| Crystal | Space group | System | Method | Remark | Result |
|---|---|---|---|---|---|
| AsGa | - | (111) biaxial strain, ε = +3% | GGA-PBEsol | - | E(ε) − E(0) 18.67 meV atom⁻¹; average in-plane stress (tensile positive) 4.128 GPa |
| B2 RuZr | Pm$\bar{3}$m | (001) biaxial strain, ε = -1.5% | r2SCAN meta-GGA | without LO-TO splitting | maximum zone-center phonon frequency (no LO-TO splitting) 196 cm^-1 |
| CaIrSi$_{3}$ | I4mm | lattice parameters set to LaIrSi$_{3}$ values | GGA-PBEsol | - | intrinsic resistivity at 300 K 30.3 μΩ-cm |
| CTaW | R3m | - | SevenNet-l3i5 (machine-learned potential) | - | Hill-averaged shear modulus G$_{H}$ 57.90 GPa; E$_{Hill}$ 159.3 GPa; elastic tensor component C$_{11}$ 292.3 GPa; elastic tensor component C$_{12}$ 169.2 GPa; elastic tensor component C$_{13}$ 172.5 GPa; elastic tensor component C$_{33}$ 309.3 GPa |